Computed values

When Co substituting for Ge (site 1 of 2) in Pt2Ge (space group P31m) (1 in 9) is calculated with PET-OMat-S (machine-learned potential), the energy of substitution is 1.52 eV.